Simulation summary

compound, symmetry, system, functional, remark, magnesium-25 quadrupole coupling constant eQV_zz/h [MHz], asymmetry parameter of the electric-field-gradient (EFG) tensor
MgO, Fm-3m, "Co on Mg's site, charge +2, spin 1/2, about D3d symmetry, nucleus: Mg with 6 O at 2.07 to 2.13 Å, 2.99 Å from the atom with the most spin, mean of 12 alike", hybrid DFT (HSE06), "the sign means little, as η is near 1", 2.00, 0.99